First-principles data

When tetragonal O₃RuSr (I4/mcm) is calculated with DFT-PBE (remark: doubtful: it includes the strain energy of another functional's geometry), the formation energy per atom is -1.8 eV per atom.
We ran DFT-PBEsol on the Ge₃STe₂ (010) surface (Cm) (8.1 Å slab) and found that its CBM depth below vacuum is 4.1 eV.
When CuLiNbZr (Pmm2) is calculated with DFT (LDA) (remark: doubtful: it includes the strain energy of another functional's geometry), the formation energy per atom is 0.2 eV per atom.
Experiment gives bulk HfO2 (phase not stated) a band gap of 5.9 eV. We ran DFT-PBE on the ferroelectric orthorhombic HfO₂ (100) surface (7.8 Å slab) and found that its computed band gap is 4.2 eV.